{"compound": "indium zinc oxide (amorphous, 1 In per 2 Zn)", "system": "Zn atom (bonded to 4 O; to 5 O without the defect; 2.33 Å from the defect) at interstitial H (charge -1; as H on metal; nearest metals Zn at 1.6 Å, Zn at 1.8 Å, Zn at 2.3 Å, Zn at 3.1 Å and In at 3.3 Å)", "method": "HSE06 on r²SCAN geometries", "remark": "such values missed their lab check; a learned potential made the glass; usually not the lowest form at this charge; includes a lasting rearrangement of the glass", "quadrupole coupling C_Q of ⁶⁷Zn [MHz]": 17.9}
{"compound": "underdense amorphous InGaZnO4 of density 5.53 g/cm³", "system": "Zn atom (with a share of the trapped electrons; neighbours O at 2.03, 2.05 and 2.09 Å; nearest metal In at 2.57 Å; 2.01 Å from the defect) at an O vacancy holding one H (charge -1; as H on metal; the missing O was bonded to 3 In and 1 Zn; nearest metals In at 1.7 Å, Zn at 2.0 Å, In at 2.5 Å, In at 2.7 Å and In at 2.8 Å)", "method": "DFT (r2SCAN)", "remark": "such values missed their lab check; a learned potential made the glass; it may ionize in a larger cell; metals trap two of the electrons, and in HSE06 such forms are almost never as stable as charge +1", "quadrupole coupling C_Q of ⁶⁷Zn [MHz]": 17.5, "field-gradient asymmetry η": 0.55}
{"compound": "non-crystalline In–Ga–Zn oxide with [In]:[Ga]:[Zn] = 3:1:1", "system": "Zn atom (bonded to 4 O; 4.00 Å from the defect) at interstitial H (charge -1; as H on metal; nearest metals Zn at 1.7 Å, In at 1.9 Å, Zn at 2.3 Å, In at 2.7 Å and In at 3.3 Å)", "method": "HSE06 on r²SCAN geometries", "remark": "such values missed their lab check; a learned potential made the glass; usually not the lowest form at this charge; includes a lasting rearrangement of the glass", "quadrupole coupling C_Q of ⁶⁷Zn [MHz]": 13.5}
{"compound": "non-crystalline In–Ga–Zn oxide with [In]:[Ga]:[Zn] = 2:1:3", "system": "Zn atom (bonded to 4 O; to 5 O without the defect; 2.48 Å from the defect) at an O vacancy (charge +2; the missing O was bonded to 2 In and 2 Zn; nearest metals Zn at 2.5 Å, Zn at 2.5 Å, In at 2.5 Å, In at 3.0 Å and Zn at 3.1 Å)", "method": "DFT (r2SCAN)", "remark": "such values missed their lab check; a learned potential made the glass", "quadrupole coupling C_Q of ⁶⁷Zn [MHz]": 27.4, "field-gradient asymmetry η": 0.73}
{"compound": "non-crystalline In–Ga–Zn oxide with [In]:[Ga]:[Zn] = 2:1:1", "system": "Zn atom (bonded to 4 O; 3.44 Å from the defect) at an O vacancy holding one H (charge +1; as H on metal; the missing O was bonded to 1 In, 1 Ga and 2 Zn; nearest metals In at 1.9 Å, Zn at 2.0 Å, Zn at 2.1 Å, Ga at 2.2 Å and Ga at 3.6 Å)", "method": "DFT (r2SCAN)", "remark": "such values missed their lab check; a learned potential made the glass", "quadrupole coupling C_Q of ⁶⁷Zn [MHz]": 15.5, "field-gradient asymmetry η": 0.79}
{"compound": "amorphous Ga-Zn oxide (Ga:Zn = 1:2)", "system": "Zn atom (bonded to 5 O; 2.64 Å from the defect) at interstitial H (charge +1; as a hydroxyl; nearest metals Ga at 2.4 Å, Zn at 2.5 Å, Zn at 2.6 Å, Ga at 2.8 Å and Zn at 3.1 Å)", "method": "HSE06 on r²SCAN geometries", "remark": "such values missed their lab check; a learned potential made the glass", "quadrupole coupling C_Q of ⁶⁷Zn [MHz]": 35.2}
{"compound": "amorphous In-Ga-Zn oxide (In:Ga:Zn = 1:1:4)", "system": "Zn atom (bonded to 4 O; 3.63 Å from the defect) at an O vacancy (charge +2; the missing O was bonded to 1 In and 3 Zn; nearest metals Zn at 1.9 Å, Zn at 2.1 Å, In at 2.2 Å, Zn at 2.5 Å and Zn at 3.6 Å)", "method": "DFT (r2SCAN)", "remark": "such values missed their lab check; a learned potential made the glass", "quadrupole coupling C_Q of ⁶⁷Zn [MHz]": -18.5, "field-gradient asymmetry η": 0.78}
{"compound": "amorphous In-Zn oxide (In:Zn = 5:1)", "system": "Zn atom (bonded to 4 O at 1.87 to 2.08 Å), defect-free, quenched sample 2", "method": "LAK on r²SCAN geometries", "remark": "such values missed their lab check; a learned potential made the glass; the sign means little, as η is near 1", "quadrupole coupling C_Q of ⁶⁷Zn [MHz]": 23.9}
{"compound": "non-crystalline In–Ga–Zn oxide with [In]:[Ga]:[Zn] = 1:1:2", "system": "Zn atom (bonded to 4 O at 1.91 to 2.03 Å), melt-quench model no. 5, without defects", "method": "r²SCAN with semicore states", "remark": "such values missed their lab check; a learned potential made the glass", "quadrupole coupling C_Q of ⁶⁷Zn [MHz]": 18.3}
{"compound": "amorphous In-Ga-Zn oxide (In:Ga:Zn = 4:2:3)", "system": "Zn atom (bonded to 4 O at 1.94 to 2.12 Å), defect-free, quenched sample 2", "method": "LAK on r²SCAN geometries", "remark": "such values missed their lab check; a learned potential made the glass", "quadrupole coupling C_Q of ⁶⁷Zn [MHz]": 30.6}
{"compound": "amorphous In-Ga-Zn oxide (In:Ga:Zn = 3:1:2)", "system": "Zn atom (neighbours O at 1.92, 1.98 and 2.03 Å; H at 1.71 Å; nearest metal In at 2.88 Å; 1.71 Å from the defect) at an O vacancy holding one H (charge +1; as H on metal; the missing O was bonded to 2 In, 1 Ga and 1 Zn; nearest metals Zn at 2.0 Å, In at 2.1 Å, Ga at 2.3 Å, In at 2.5 Å and Zn at 3.2 Å)", "method": "DFT (r2SCAN)", "remark": "such values missed their lab check; a learned potential made the glass", "quadrupole coupling C_Q of ⁶⁷Zn [MHz]": -18.3, "field-gradient asymmetry η": 0.52}
{"compound": "non-crystalline In–Ga–Zn oxide with [In]:[Ga]:[Zn] = 4:1:1", "system": "Zn atom (bonded to 5 O; 2.70 Å from the defect) at an O vacancy (charge +2; the missing O was bonded to 3 In and 1 Zn; nearest metals In at 2.3 Å, In at 2.4 Å, In at 2.4 Å, Zn at 2.7 Å and Ga at 3.6 Å)", "method": "DFT (r2SCAN)", "remark": "such values missed their lab check; a learned potential made the glass; includes a lasting rearrangement of the glass", "quadrupole coupling C_Q of ⁶⁷Zn [MHz]": -26.3, "field-gradient asymmetry η": 0.33}
{"compound": "gallium zinc oxide (amorphous, 1 Ga per 5 Zn)", "system": "Zn atom (bonded to 4 O; 3.67 Å from the defect) at an O vacancy holding one H (charge +1; as H on metal; the missing O was bonded to 2 Ga and 1 Zn; nearest metals Ga at 1.7 Å, Zn at 1.8 Å, Ga at 3.0 Å, Zn at 3.5 Å and Zn at 3.5 Å)", "method": "LAK on r²SCAN geometries", "remark": "such values missed their lab check; a learned potential made the glass; includes a lasting rearrangement of the glass", "quadrupole coupling C_Q of ⁶⁷Zn [MHz]": 33.3}
{"compound": "amorphous In-Ga-Zn oxide (In:Ga:Zn = 2:3:1)", "system": "Zn atom (bonded to 4 O; 3.22 Å from the defect) at an O vacancy holding one H (charge -1; as H on metal; the missing O was bonded to 1 In and 2 Ga; nearest metals Ga at 2.0 Å, In at 2.1 Å, Ga at 2.2 Å, Ga at 2.6 Å and Ga at 3.4 Å)", "method": "DFT (r2SCAN)", "remark": "such values missed their lab check; a learned potential made the glass; it may ionize in a larger cell; metals trap two of the electrons, and in HSE06 such forms are almost never as stable as charge +1", "quadrupole coupling C_Q of ⁶⁷Zn [MHz]": 16.8, "field-gradient asymmetry η": 0.28}
{"compound": "amorphous In-Zn oxide (In:Zn = 1:5)", "system": "Zn atom (bonded to 5 O; 2.42 Å from the defect) at interstitial H (charge +1; as a hydroxyl; nearest metals Zn at 2.4 Å, Zn at 2.4 Å, Zn at 2.6 Å, Zn at 2.7 Å and Zn at 2.7 Å)", "method": "LAK on r²SCAN geometries", "remark": "such values missed their lab check; a learned potential made the glass", "quadrupole coupling C_Q of ⁶⁷Zn [MHz]": -12.8}
{"compound": "non-crystalline In–Ga–Zn oxide with [In]:[Ga]:[Zn] = 5:1:3", "system": "Zn atom (bonded to 5 O; 2.90 Å from the defect) at an O vacancy holding one H (charge +1; as H on metal; the missing O was bonded to 3 In and 1 Zn; nearest metals In at 2.0 Å, In at 2.4 Å, In at 2.5 Å, Zn at 2.9 Å and In at 3.4 Å)", "method": "HSE06 on r²SCAN geometries", "remark": "such values missed their lab check; a learned potential made the glass; the structure isn't a minimum in HSE06; the sign means little, as η is near 1", "quadrupole coupling C_Q of ⁶⁷Zn [MHz]": -30.1}
{"compound": "indium zinc oxide (amorphous, 1 In per 1 Zn)", "system": "Zn atom (bonded to 4 O; 3.44 Å from the defect) at interstitial H (charge +1; as a hydroxyl; nearest metals In at 2.3 Å, Zn at 2.5 Å, In at 2.6 Å, In at 2.6 Å and In at 2.9 Å)", "method": "LAK on r²SCAN geometries", "remark": "such values missed their lab check; a learned potential made the glass", "quadrupole coupling C_Q of ⁶⁷Zn [MHz]": 33.0}
{"compound": "amorphous In-Ga-Zn oxide (In:Ga:Zn = 1:3:2)", "system": "Zn atom (bonded to 3 O at 1.87 to 1.95 Å), defect-free, quenched sample 3", "method": "DFT (r2SCAN)", "remark": "such values missed their lab check; a learned potential made the glass", "quadrupole coupling C_Q of ⁶⁷Zn [MHz]": 45.3, "field-gradient asymmetry η": 0.43}
{"compound": "non-crystalline In–Ga–Zn oxide with [In]:[Ga]:[Zn] = 1:3:6", "system": "Zn atom (bonded to 4 O; 3.62 Å from the defect) at an O vacancy (charge +2; the missing O was bonded to 1 In and 2 Zn; nearest metals In at 2.3 Å, Zn at 2.6 Å, Zn at 2.9 Å, Zn at 2.9 Å and Zn at 3.1 Å)", "method": "LAK on r²SCAN geometries", "remark": "such values missed their lab check; a learned potential made the glass", "quadrupole coupling C_Q of ⁶⁷Zn [MHz]": 25.9}
{"compound": "amorphous In-Zn oxide (In:Zn = 1:3)", "system": "Zn atom (bonded to 4 O; 3.89 Å from the defect) at an O vacancy (charge +2; the missing O was bonded to 1 In and 3 Zn; nearest metals Zn at 1.7 Å, In at 2.0 Å, Zn at 2.6 Å, Zn at 3.1 Å and Zn at 3.2 Å)", "method": "LAK on r²SCAN geometries", "remark": "such values missed their lab check; a learned potential made the glass", "quadrupole coupling C_Q of ⁶⁷Zn [MHz]": 30.1}
{"compound": "non-crystalline In–Ga–Zn oxide with [In]:[Ga]:[Zn] = 5:1:6", "system": "Zn atom (bonded to 4 O; 2.23 Å from the defect) at an O vacancy (charge +2; the missing O was bonded to 2 In and 2 Zn; nearest metals In at 2.2 Å, Zn at 2.2 Å, Zn at 2.2 Å, In at 2.3 Å and Zn at 3.6 Å)", "method": "LAK on r²SCAN geometries", "remark": "such values missed their lab check; a learned potential made the glass; includes a lasting rearrangement of the glass; the sign means little, as η is near 1", "quadrupole coupling C_Q of ⁶⁷Zn [MHz]": 17.5}